Au3Ni (P63/mmc) by r2SCAN => density of states within about 0.2 eV of the Fermi level 0.577 states/eV per atom